| Formula | Functional | Remark | Barrier height from the adsorbed reactant to the transition state [eV] | E$_{TS}$ relative to the gas-phase reactant [eV] |
|---|---|---|---|---|
| bond scission of adsorbed AlH$_2$Br that gives AlH$_2$* and Br* on molybdenum (110) | rev-vdW-DF2 | this method missed its lab check; only an estimate, as no saddle converged | 0.15 | -2.98 |